Task: estimate the r2SCAN+rVV10 result for polar orthorhombic (Pca21) ZrO2 with Gd on 12.5% of the cation sites and compensating vacancies on 3.12% of the O sites (stress-free, one quasi-random Zr28Gd4O62 cell) (remark: not checked against measurements; a more distorted form of the stress-free polar phase is lower; 4f levels left out).
Answer: computed band gap (counting any defect levels) 3.92 eV

Task: estimate the r2SCAN+rVV10//rev-vdW-DF2 result for NH-precovered Mo(110) (12.5 NH per nm²) with adsorbed NH3 (1.12 nm² cell) (remark: the same calculation in rev-vdW-DF2 missed its lab check on clean surfaces).
Answer: adsorption energy (negative values indicate binding) -0.65 eV and change in adsorbate binding energy from the clean surface (positive = weakened, negative = strengthened) 0.56 eV

Q: What does r2SCAN+rVV10//rev-vdW-DF2 give for the conversion of adsorbed CH3CH(CH3)O and adsorbed N2H4 into adsorbed CH3CH(CH3)OH and adsorbed NH2NH on N/Ti-terminated TiN(100) (remark: the same calculation in rev-vdW-DF2 missed its lab check; a lower minimum lies just before the saddle; the top lies below the separated reactants or products)?
A: The ΔE‡ from the separately adsorbed reactants is 0.44 eV.

Q: What does r2SCAN ΔSCF give for an O-on-N antisite in sinoite (Si2N2O) (charge +1, atom: N with 3 Si at 1.70 to 1.74 Å, 2.8 Å from the defect) (remark: such values missed their lab check)?
A: The N 1s XPS chemical shift relative to the defect-free host is 0.94 eV, the initial-state term of ΔE_B(N 1s) (defective minus perfect crystal) is 0.93 eV and the final-state contribution to the N 1s core-level shift relative to the perfect crystal is 0.01 eV.

Task: estimate the PBE0-D3(BJ) result for the gas-phase reaction La(vinyl)3 → La(vinyl)2 + vinyl (remark: not checked against measurements).
Answer: DH_298 (bond dissociation enthalpy) 313.9 kJ mol⁻¹ and ΔrS(298 K, 1 bar) 162 J/(mol K)

Task: estimate the optB86b-vdW on r2SCAN geometries result for solute Hf atoms in Rh (space group Fm-3m, #225) (remark: the same calculation in r2SCAN missed its lab check on differences between solutes).
Answer: Q_vac (equilibrium, from the most stable site) 3.73 eV

Task: estimate the scalar-relativistic r2SCAN result for a pair of neutral Cl and Hg atoms in vacuum (lowest electronic state found).
Answer: highest occupied molecular orbital energy at a separation of 2.2 Å -6.28 eV

Q: What does HSE06+rVV10 on r2SCAN+rVV10 geometries give for one Sn atom on free-standing single-layer h-BN with a tetravacancy (one N and its three neighbours) having 6 H-terminated rim atoms, one H each (where it lands, in a periodic sheet of 74 atoms)?
A: The HOMO energy relative to the vacuum level on the atom's side is -4.38 eV and the E_LUMO − E_vac (atom side) is -2.30 eV.

Q: What does transition-state theory on r2SCAN+rVV10 (no better than guessing on published processes) give for the initial uptake of tetrakis(ethylmethylamido)hafnium after the inhibitor acetylacetone (enol) (100 Pa; a full layer wherever it stays) on clean Cu(111) compared with amorphous SiO2 with an OH density of 4.1 nm⁻² (precursor at 10 Pa) (remark: this method missed its lab check on sticking probabilities; first steps on ideal surfaces, not a film's selectivity; one patch of a glass that a learned potential made; the limits are for a further step that takes 1 s or no time; the slab has a lower form; this approach missed its lab check on selectivity; uptake on Cu(111) may be too high; uptake on SiO2 may be too high)?
A: The lower limit of log_10[R_uptake(Cu(111))/R_uptake(SiO2)] at 150 °C is -14.0, the lower limit of log_10[R_uptake(Cu(111))/R_uptake(SiO2)] at 250 °C is -13.1, the lower limit of log_10[R_uptake(Cu(111))/R_uptake(SiO2)] at 350 °C is -12.2, the upper bound on log10 of the uptake-rate ratio, Cu(111) to SiO2, at 150 °C is -4.9, the upper bound on log10 of the uptake-rate ratio, Cu(111) to SiO2, at 250 °C is -5.5 and the upper bound on log10 of the uptake-rate ratio, Cu(111) to SiO2, at 350 °C is -5.9.

Q: What does LC-ωPBE-D3(BJ)/SMD//B3LYP-D4 with no outer waters and a literature proton hydration energy give for the aqueous protolytic equilibrium [TiO(C2H4O2)(H2O)4]²⁺ ⇄ [TiO(C2H3O2)(H2O)4]⁺ + H⁺ (ligand, in any protonation state: acetate) (remark: the same calculation in ωB97M-V/SMD missed its lab check; the method's mean absolute error on like measurements is 4.1 log units)?
A: The −log K_a at 25 °C is -4.3.

Q: What does transition-state theory on optB88-vdW//r2SCAN+rVV10 give for HfCl4 adsorbed on a full inhibitor layer of bis(dimethylamino)dimethylsilane (bound by SiMe2(NMe2)2 + H* → SiC4H12N* + C2H7N; 1.8 per nm²), less one molecule per cell, on amorphous Al2O3 with 7.2 OH/nm² (1.11 nm² cell, gas at 10 Pa) (remark: not checked against measurements; one patch of a glass that a learned potential made; the slab has a lower form; with estimated vibrations)?
A: The log10(θ) at adsorption-desorption equilibrium for the intact molecule, 250 °C, reactions ignored is 0.0.

Task: estimate the r2SCAN with HSE06 band edges result for Co substituting for Be in wurtzite BeO (remark: less sure for a partly filled d or f shell; the carriers may be the host's own; a charge may not be stable; the host's gap may be too narrow; this method missed its lab check).
Answer: trap level E_t − E_v (+/2+) 0.57 eV and trap depth E_c − E_t (+/2+) 8.99 eV

Task: estimate the ωB97M-V//r2SCAN+rVV10 with a CCSD(T) cluster correction result for the reaction PH3(g) + Cl* → PH2* + HCl(g) (exchange with a surface group; the two bonds swap partners) at a surface Si atom on Cl-covered Si(001)-2×1 (2.36 nm² cell) (remark: not checked against measurements).
Answer: activation energy with respect to the adsorbed reactant 1.13 eV, apparent barrier referenced to separated reactants 0.98 eV and activation energy of the reverse reaction starting from an intermediate 0.11 eV

Task: estimate the HSE06+rVV10 on r2SCAN+rVV10 geometries result for one V atom on free-standing pristine monolayer 1H-MoTe2 (remark: not checked against measurements; assumes that the spin changes freely).
Answer: barrier to cross the sheet from its most stable binding site 3.24 eV

Q: What does PBE0-D3(BJ)/SMD//B3LYP-D4 with 12 explicit outer waters give for the conversion of [GeF3(OH)(H2O)2] to [GeF3(OH)2]⁻ in water by H⁺ dissociation coupled with H2O elimination (remark: the same calculation in ωB97M-V/SMD missed its lab check; the method's mean absolute error on like measurements is 2.2 log units)?
A: The −log K_a at 25 °C is 3.3.

Task: estimate the PBE0-D3(BJ)/SMD//B3LYP-D4 with 12 explicit outer waters result for the aqueous equilibrium [Fe(H2O)6]³⁺ + C3H6NO2⁻ ⇌ [Fe(C3H7NO2)(OH)(H2O)4]²⁺ + H2O (ligand, in any protonation state: β-alaninate) (remark: the same calculation in ωB97M-V/SMD missed its lab check; the method's mean absolute error on like measurements is 2.2 log units).
Answer: log₁₀ K_bind (25 °C) 11.5